crystal  symmetry  system  method  remark  result
amorphous InGaZnO4 (cooled at 3 K/ps)  -  O atom (bonded to 1 In, 1 Ga and 1 Zn; 3.73 Å from the defect) at an O vacancy holding one H (charge -1; as H on metal; the missing O was bonded to 3 In; nearest metals In at 1.6 Å, In at 2.1 Å, In at 2.2 Å, Ga at 2.9 Å and Ga at 3.5 Å)  r²SCAN  not checked against measurements; a learned potential made the glass; metals trap two of the electrons, and in HSE06 such forms are almost never as stable as charge +1; without the cell's charged background, about 0.2 eV higher per unit of positive charge; with the core hole its sign may differ  initial-state O 1s core-level binding energy shift relative to the O average in the defect-free film -0.50 eV; change in the atom's initial-state O 1s binding energy on introducing the defect 0.06 eV
Si3Ge (P-4m2) with Te on 12.5% of the Ge sites (1.5×10²¹ cm⁻³)  -  ordered alloy, periodic array of neutral dopants, at the undoped r2SCAN lattice, no spin-orbit coupling  r²SCAN  the same calculation in HSE06 missed its lab check; the Fermi level is uncertain; the sampled k-points may miss some valleys  height of the Fermi level above the valence band top 1.080 eV
ionizing electron–SnH2(OH)2 collision producing SnH2(OH) + OH⁺ + 2e in the gas phase  -  -  r2SCAN-D4//ωB97X-D3(BJ)  not checked against measurements  thermochemical threshold E_th(0 K) 16.78 eV
amorphous SiO2 with 4.1 OH per nm²  -  H2 adsorbed on a full inhibitor layer of ethanol (bound by EtOH + OH* → C2H5O* + H2O; 3.4 per nm²), 1.45 nm² cell, gas at 10 Pa  transition-state theory on optB88-vdW//r2SCAN+rVV10  r2SCAN+rVV10 missed its lab check on layers' densities and losses; one patch of a glass that a learned potential made; the slab has a lower form  log10(θ) at adsorption-desorption equilibrium for the intact molecule, 250 °C, reactions ignored -6.3
amorphous SiC:H with a hydrogen content of 42 at.% (simulation cell Si40C44H60)  -  reaction Si-CH3 + HCl → Si-Cl + CH4 of one molecule with one Si-CH3 bond, at one 1.87 Å bond picked for a low transition state, with the attacked Si bonded to 1 H and 3 C, and the leaving C to 3 H and 1 Si at angles of 107°, 112° and 114° to the bond  rev-vdW-DF2 on r2SCAN+rVV10 geometries  barely checked against measurements; the glass is a bond-switching model; probably about 0.2 eV too low, to judge by coupled cluster on molecules  barrier height ΔE‡ relative to the infinitely separated molecule and glass 0.86 eV; reaction barrier measured from the molecule's most stable state beside the bond 0.86 eV
[TiCl3(OH)(H2O)2] in water  -  distorted octahedral, S = 0  ωB97M-V/SMD//B3LYP-D4 with no outer waters  -  IAO net charge q(Ti) 1.21 e; average net charge per Cl ligand from IAO population analysis -0.45 e; mean IAO partial charge on the H₂O ligands 0.17 e; IAO partial charge of the OH ligand -0.21 e; IAO charge on the most positive H 0.436 e
bare rutile SnO2(110)  -  reaction Sn(HCOO)3* + HCOOH(g) → Sn(HCOO)4* + H* (on O) at a top Sn atom (originally bonded to 5 O), 1.29 nm² cell  RPBE//r2SCAN+rVV10  not checked against measurements; a state may be metastable; sensitive to the slab's thickness; the last uptake includes an O atom's return to its site  reaction energy of the ligand's uptake 0.48 eV
polar orthorhombic (Pca21) ZrO2 with Ca on 3.12% of the cation sites and compensating vacancies on 1.56% of the O sites  -  clamped to the polar phase's (111) plane at +2% biaxial strain, in its own lowest orientation, one quasi-random Zr31CaO63 cell  r2SCAN+rVV10  -  average QTAIM atomic charge of Ca 1.58 e; average QTAIM atomic charge of Zr 2.69 e; average QTAIM atomic charge of O -1.35 e
(001)-oriented polar orthorhombic Hf0.5Zr0.5O2 (space group Pca2_1) between short-circuited (111)-oriented silver electrodes  -  8 cation layers, ordered cation arrangement, fcc silver pseudomorphic to the film, single ferroelectric domain, abrupt junctions, P relative to centrosymmetric cubic fluorite  PBEsol on r2SCAN+rVV10 geometries  the same calculation in r2SCAN+rVV10 missed its lab check; includes any change in the interface's bonding  n-type Schottky barrier for P away from the electrode relative to P toward it -0.15 eV
TiSi2 (titanium disilicide)  Cmcm  antisite Si on the Ti sublattice (SiTi)  RPBE + dilute-defect thermodynamics  not checked against measurements  low-T effective defect formation energy, E_f^eff, for the on-stoichiometry crystal 2.32 eV
the gas-phase dissociation SiF4(NH3) → SiF3(NH3) + F  -  -  r2SCAN-D4//ωB97X-D3(BJ)  not checked against measurements  BDE(0 K) 6.69 eV
gaseous SbO2F  -  name: fluorodioxoantimony  ωB97M-V without VV10//ωB97X-D3(BJ)  not checked against measurements  static electronic polarizability (α_xx + α_yy + α_zz)/3 6.35 Å³
AlN (aluminum nitride)  F-43m  sulfur replacing nitrogen at the intrinsic stacking fault on the (111) plane, net charge +1 e  PBEsol on rescaled r2SCAN geometries (VASP)  not checked against measurements; uncertain by about 0.02 eV from the potential step across the fault  dopant segregation energy at the site closest to the fault plane, taken from the side of the polar fault with the lower dopant energy, negative values meaning segregation is favored 0.481 eV; minimum segregation energy over sites near the planar fault, for the side of the polar fault on which the defect has the lower energy, negative if bound to the fault -0.072 eV
Ta (tantalum metal)  Im-3m  (7 7 -2)-oriented surface, vicinal to (110), no surface reconstruction  PBEsol  not checked against measurements  surface energy σ 2.81 J/m²
amorphous oxide of In and Ga in the atomic ratio 1:2  -  Ga atom (bonded to 4 O; to 5 O without the defect; 2.25 Å from the defect) at an O vacancy holding one H (charge -1; as H on metal; the missing O was bonded to 4 Ga; nearest metals Ga at 1.7 Å, Ga at 2.0 Å, Ga at 2.2 Å, Ga at 2.2 Å and Ga at 3.3 Å)  r²SCAN  not checked against measurements; a learned potential made the glass; it may ionize in a larger cell; metals trap two of the electrons, and in HSE06 such forms are almost never as stable as charge +1; without the cell's charged background, about 0.2 eV higher per unit of positive charge; with the core hole its sign may differ  initial-state Ga 1s core-level binding energy shift relative to the Ga average in the defect-free film 0.16 eV; change in the atom's initial-state Ga 1s binding energy on introducing the defect 0.46 eV
*CH3C(CH2)NH2 → *CH3C(CH2)NH + *H over Cu(111)  -  -  harmonic transition-state theory on RPBE//rev-vdW-DF2  -  log₁₀ of the forward rate constant k_f (s⁻¹) at 200 °C 0.5; log₁₀ of the forward rate constant k_f (s⁻¹) at 300 °C 2.7; log₁₀ of the forward rate constant k_f (s⁻¹) at 400 °C 4.2; log10 of the backward rate constant in site⁻¹ s⁻¹ at 300 °C and unit coverages 6.6; log10 of the fraction of gas-phase collisions with the surface that lead to reaction at 300 °C -14.8
amorphous phase of Ga2O3  -  reaction Ga-O + H2O → Ga-OH + H-O of one molecule with one Ga-O bond, before exposure to the molecule, at a single typical 1.82 Å bond, target Ga 4-fold coordinated by O, leaving O 3-fold by Ga at 119° and 133° to the bond  r2SCAN+rVV10  a learned potential made the glass  QTAIM charge of the attacked Ga center 1.94 e; leaving O Bader charge -1.31 e
NH3 on fluorinated r-GeO2(110) with terminal and bridging F densities of 5.6 and 5.6 nm⁻²  -  molecular adsorption, coverage 0.93 nm⁻²  rev-vdW-DF2//r2SCAN+rVV10  not checked against measurements; depends on the slab's thickness  adsorption energy, defined as E(adsorbate/surface) − E(surface) − E(free adsorbate) -0.38 eV
an interstitial O2 molecule in amorphous In-Ga-Zn oxide (In:Ga:Zn = 5:1:3)  -  at a site beside a void where it rests at charge 0 as a triplet O2 molecule, with O bonded to no metal, and O bonded to no metal, Fermi level at the conduction band minimum, against O2 gas  HSE06 (relaxed in HSE06)  a learned potential made the glass; not checked against measurements, and a related check on crystals missed; without dispersion; one site in one model  E_f (q = 0) 0.82 eV; E_f (q = -1) 0.38 eV
amorphous HfO2 with 6.7 OH per nm²  -  reaction O-[C4H12NSi]* + HfCp(NMe2)3 → O-Hf(C5H5)(NMe2)2* + [C4H12NSi]NMe2 (HfCp(NMe2)3 = (cyclopentadienyl)tris(dimethylamido)hafnium) at a full inhibitor layer of bis(dimethylamino)dimethylsilane (bound by SiMe2(NMe2)2 + H* → SiC4H12N* + C2H7N; 1.7 per nm²), less one molecule per cell,, 1.19 nm² cell  optB88-vdW//r2SCAN+rVV10  not checked against measurements; from a constrained structure, not a true saddle; one patch of a glass that a learned potential made  saddle-point energy relative to the isolated reactants 0.44 eV; activation barrier from the adsorbed state 2.16 eV
gas-phase dissociative ionization e⁻ + AuMe(C2H4) → AuMe⁺ + C2H4 + 2 e⁻  -  -  B2GP-PLYP-D3(BJ)//ωB97X-D3(BJ)  not checked against measurements  thermochemical threshold E_th(0 K) 10.69 eV
removal of one chlorine atom from an isolated RuCl3(NH2) molecule to leave RuCl2(NH2)  -  -  r2SCAN-D4//ωB97X-D3(BJ)  not checked against measurements  BDE(0 K) 2.90 eV
gas-phase reaction LaCl3(NMe3) → LaCl3 + NMe3  -  -  a collision-limit estimate on PBE0-D3(BJ)  not checked against measurements  log10(k∞,max/s⁻¹) at 200 °C 3.5; log10(k∞,max/s⁻¹) at 300 °C 6.2; log10(k∞,max/s⁻¹) at 400 °C 8.1
hydrolytic cleavage of the silicon–oxygen bond of the SiO2 model compound Si(OSiH3)2(OH)-OSiH3 facilitated by aqueous H3PO4  -  explicit solvation by 3 further H2O, 1 mol dm⁻³ etchant, associative mechanism as an alternative to the lowest route found  ωB97M-V/SMD//B3LYP-D4  this method missed its lab check  ΔG‡ at 25 °C (maximum rise in G from the reactants or any prior minimum) 92.0 kJ mol⁻¹
one layer of pseudomorphic Cu on Mo(110)  -  -  r2SCAN+rVV10  the added element's arrangement is assumed  work function Φ 4.40 eV
pristine (100) surface of TiN  -  reaction [C6H13S]* + Ru(tmm)(CO)3 → [C6H13S]Ru(tmm)(CO)2* + CO (Ru(tmm)(CO)3 = tricarbonyl(trimethylenemethane)ruthenium) at a full inhibitor layer of hexanethiol (bound by HexSH → C6H13S* + ½ H2; 5.6 per nm²), less one molecule per cell,, 1.78 nm² supercell  rev-vdW-DF2//r2SCAN+rVV10  not checked against measurements; a higher saddle may lie on the way; an unconfirmed saddle; its electronic state is in doubt; other bonds change too  activation barrier from the adsorbed state 3.28 eV
reaction Ta((CH3)3CN)(N(CH3)2)2(NH)* → Ta((CH3)3CN)(N(CH3)2)2* + NH* on N-terminated ε-TaN(10-11)  -  -  harmonic transition-state theory on rev-vdW-DF2  this method missed its lab check on barriers  log₁₀ of the forward rate constant k_f (s⁻¹) at 200 °C 5.2; log₁₀ of the forward rate constant k_f (s⁻¹) at 300 °C 6.3; log₁₀ of the forward rate constant k_f (s⁻¹) at 400 °C 7.2; log10 of the backward rate constant in site⁻¹ s⁻¹ at 300 °C and unit coverages -3.4
extra Sr atom in OSG (SiCOH) in which one quarter of the bridges are CH2  -  defect charge 0, energetically preferred site of each cell, arithmetic mean over cells  HSE06 on r2SCAN geometries  not checked against measurements; the glass is a bond-switching model  incorporation energy relative to an isolated Sr atom -1.25 eV
clean m-ZrO2(-111)  -  surface Zr atom (bonded to 6 O, and to O of the adsorbate; 1.4 Å below the adsorbate-free surface's top heavy atom; one of 3 alike) beside intact adsorbed Mo(CO)6, coverage 0.75 × 10¹⁴ cm⁻²  PBEsol ΔSCF on r2SCAN+rVV10 geometries  its lab check passed, but had no case like this; less sure, as electrons probably drifted into a level that the hole pulls down; less sure for a transition metal in a compound  XPS chemical shift of Zr 3d5/2 from the substrate component 0.01 eV
4H-SiC  P63mc  Mn on Si's site, 4H polytype, charge -2, spin 5/2, on the hexagonal site of Si, about C3v symmetry, nucleus: Si with 4 C at 1.82 to 1.90 Å, 3.08 Å from the atom with the most spin, mean of 9 alike  PBEsol on HSE06 geometries  the isotropic part lacks core polarization  isotropic hyperfine interaction with the ²⁹Si nucleus -6.77 MHz; anisotropic ²⁹Si hyperfine constant b (A∥ = a + 2b) -0.42 MHz
antipolar orthorhombic (Pbca) HfO2 with Al on 12.5% of the cation sites and Nb on 12.5% of the cation sites  -  stress-free, one quasi-random Hf24Al4Nb4O64 cell  r2SCAN+rVV10  not checked against measurements  smallest pseudocubic lattice constant 4.930 Å; intermediate-length cell edge in the pseudocubic setting 5.005 Å; pseudocubic long-axis length 5.158 Å
gas-phase reaction WCp2H2 + H2O → WCpH2(OH) + CpH  -  -  transition-state theory on CCSD(T)//PBE0-D3(BJ)  not checked against measurements; the barrier from the reactants' complex may be much higher  log10 of the reaction frequency per molecule (s⁻¹) in 100 Pa of co-reactant at 200 °C -17.5; log10 of the reaction frequency per molecule (s⁻¹) in 100 Pa of co-reactant at 300 °C -14.0; log10 of the reaction frequency per molecule (s⁻¹) in 100 Pa of co-reactant at 400 °C -11.6